Simulation summary

The ligand transfer F* + AlCl(CH3)2 → Cl* + AlF(CH3)2, which hands Cl to a top Hf atom (originally bonded to 6 F) on HfF4 (100) (lateral cell area of 1.52 nm²) was studied in ωB97M-V//r²SCAN+rVV10 (remark: not checked against measurements), where its energy of the lowest-energy bound state located relative to the separated reactants equals -2.02 eV and its ΔE_rxn from the most strongly bound state found to the separated products equals 2.02 eV. Ir(C2H4)2Cp adsorbed on Ir(211) precovered with 7.7 O per nm² (simulation cell of 1.82 nm² in the surface plane) was studied in rev-vdW-DF2 (remark: this method missed its lab check on clean surfaces; it binds differently on the clean surface), where its coverage-induced change in adsorption energy from the clean surface (positive if weaker) equals 2.95 eV. Ru(η5-C5H5)2 adsorbed on clean Ni(111) (molecular adsorbate, areal density 1.20 nm⁻²) was studied in r²SCAN+rVV10 (remark: partly dissociated, with a bond stretched by over 18%; at best metastable, as a reacted form is lower in r2SCAN+rVV10), where its E_def(surface) equals 0.23 eV, its adsorbate deformation energy equals 6.10 eV, its interaction energy between the distorted adsorbate and distorted surface equals -7.55 eV and its ΔE_c,nl on adsorption (nonlocal dispersion term) equals -1.07 eV. Within binary-encounter-Bethe (BEB) theory on G0W0 levels//ωB97X-D3(BJ), gaseous AlMe(OH2) (name: aqua(methyl)aluminium) (remark: not checked against measurements) is found to have an ionization rate constant K_iz for Maxwellian electrons at T_e = 2 eV of 1.6e-15 m³/s, an ionization rate constant K_iz for Maxwellian electrons at T_e = 3 eV of 7.1e-15 m³/s, an ionization rate constant K_iz for Maxwellian electrons at T_e = 5 eV of 2.8e-14 m³/s and an ionization rate constant K_iz for Maxwellian electrons at T_e = 10 eV of 1e-13 m³/s. CH2OH adsorbed on O-precovered Mo(110) with 8.0 O atoms per nm² (simulation cell of 1.12 nm² in the surface plane) was studied in r²SCAN+rVV10//rev-vdW-DF2 (remark: the same calculation in rev-vdW-DF2 missed its lab check on clean surfaces), where its formation energy relative to CH4(g), H2O(g) and H2(g) equals 0.72 eV and its coverage-induced change in adsorption energy from the clean surface (positive if weaker) equals 0.26 eV. Within r²SCAN on HSE06 geometries, Hf_La–Zr_La in hexagonal La2O3 (space group P-3m1, trigonal) (charge +1, spin 1/2, about Cs symmetry, nucleus: O with 1 Zr at 2.07 Å and 3 La at 2.40 to 2.44 Å, 2.07 Å from the atom with the most spin, mean of 2 alike) (remark: this charge is never the stable one; in a test radical the isotropic part was over 25% off the all-electron value) is found to have an a_iso(¹⁷O) of -5.30 MHz and a ¹⁷O anisotropic HFCC A_aniso (A∥ = A_iso + 2A_aniso) of -4.69 MHz. sulfur-doped InSb (F-43m) with a dopant concentration of 9.0×10²⁰ atoms/cm³ (6.25% of the antimony replaced) (neutral dopants in a periodic supercell, lattice constants fixed at the undoped r2SCAN+rVV10 values, without SOC) was studied in HSE06 on r²SCAN geometries (remark: not checked against measurements), where its unfolded spectral weight at the Fermi level equals 66 %, its S contribution to the band at the Fermi level equals 5.5 % and its wavefunction weight of the undoped band on the replaced atom at k_F equals 3.0 %. Sb in place of one Co atom in the top plane of the Co/Si-terminated CoSi2(110) surface (Sb relaxes off the site) was studied in BEEF-vdW on rescaled rev-vdW-DF2 geometries (remark: the same calculation in rev-vdW-DF2 missed its lab check on pure metals), where its substitutional formation energy E_f (μ_Sb from gaseous SbH3 minus 3/2 H2, μ_Co from ferromagnetic solid Co) equals -0.91 eV and its energy of segregation from the corresponding site 3.8 Å deep to this site (negative if favorable) equals -3.40 eV. Within r²SCAN with HSE06 band edges, Ag_i in hafnium zirconium oxide HfZrO4 (space group P21, monoclinic) (ordered phase of the alloy) (remark: a lower state may be missing; the carriers may be the host's own; the guest may have taken a host atom's site; such peaks were too low in GaN) is found to have an emission peak energy for radiative hole capture in charge state -1 of 2.62 eV. Zn-Hf co-doped h-BN-like Al0.75Sc0.25N (8.33% Zn, 8.33% Hf of cation sites), constrained to be planar (cell and ions relaxed to zero stress, single Al28Sc12Hf4Zn4N48 SQS cell) was studied in HSE06 on r²SCAN+rVV10 geometries (remark: not checked against measurements), where its ΔE_VBM with respect to the wurtzite phase (aligned at anion sites) equals 0.64 eV and its shift of the conduction band minimum from its wurtzite-phase value, referenced to the anions equals -0.13 eV. Within RPBE, diffusion of the Ti vacancy along the Σ5 (210)[001] symmetric tilt grain boundary in rock-salt TiN (remark: not checked against measurements) is found to have a ΔE_m ([001]) of 3.08 eV, a ΔE_m ([1-20]) of 2.99 eV, a migration barrier along the easiest direction, referenced to bulk of -0.54 eV and a migration barrier in the easiest direction minus the bulk's, plus the segregation energy of -0.85 eV. A Zn atom (bonded to 3 O; 2.49 Å from the defect) at interstitial H (charge -1; as a hydroxyl; nearest metals Zn at 2.3 Å, Zn at 2.5 Å, Ga at 2.6 Å, Ga at 2.6 Å and Zn at 2.7 Å) in non-crystalline In–Ga–Zn oxide with [In]:[Ga]:[Zn] = 1:3:6 was studied in r2SCAN meta-GGA (remark: not checked against measurements; a learned potential made the glass; it may ionize in a larger cell; metals trap two of the electrons, and in HSE06 such forms are almost never as stable as charge +1; without the cell's charged background, about 0.2 eV higher per unit of positive charge; with the core hole its sign may differ), where its Zn 1s binding energy shift in the initial-state approximation, relative to the Zn mean in the pristine film equals 0.45 eV and its initial-state Zn 1s core-level binding energy shift relative to the same atom in the defect-free structure equals -0.38 eV. Y on Al's site next to a vacancy of Al in wurtzite AlN (space group P63mc) (charge 0, spin 3/2, about Cs symmetry, nucleus: N with 3 Al at 1.87 to 1.90 Å and 1 Y at 2.61 Å, 3.46 Å from the atom with the most spin) was studied in r²SCAN on HSE06 geometries, where its ¹⁴N nuclear quadrupole coupling constant equals 1.08 MHz and its spin-up minus spin-down electron count in the atom's Voronoi cell equals 0.245 electrons. The etch step (*N)SiF3 + COF2(g) → *N(COF) + SiF4(g) (COF2 breaking the last Si-N back bond; once the site has reacted with 2 HF; the site also has a dative bond) on β-Si3N4(0001) with 6.0 × 10¹⁴ NH2/cm² and 6.0 × 10¹⁴ NH/cm² (periodic slab with a lateral area of 1.50 nm²) was studied in HSE06-D3(BJ)//r²SCAN+rVV10 (remark: not checked against measurements; other bonds change too; the reference surface relaxed to a lower form), where its reaction energy ΔE_r (free reactants → free products) equals -0.89 eV. Ca_Si in 4H-SiC (4H polytype, charge -1, spin 1/2, on the quasi-cubic site of Si, about Cs symmetry, nucleus: Si with 4 C at 1.85 to 1.89 Å, 4.44 Å from the atom with the most spin, mean of 2 alike) was studied in PBEsol on HSE06 geometries (remark: rough, as it's sensitive to the k-mesh; the isotropic part lacks core polarization), where its isotropic hyperfine interaction with the ²⁹Si nucleus equals -0.85 MHz and its ²⁹Si anisotropic hyperfine parameter b (with A∥ = a + 2b) equals -2.44 MHz. the aqueous cleavage of the Si-Br bond of Si(SiH3)3-Br (a cluster model of silicon after a halogen's etch) by F⁻ (4 further explicit waters, etchant at 1 mol/L, associative path) was studied in ωB97M-V/C-PCM//B3LYP-D4 (remark: this method missed its lab check; rough, as its top isn't a saddle), where its Gibbs free energy barrier at 25 °C (largest rise from the reactants or any preceding minimum) equals 32.9 kJ mol⁻¹ and its decadic logarithm of the Eyring–Polanyi rate per bond in s⁻¹ at 25 °C with etchant at 1 mol dm⁻³ equals 7.0.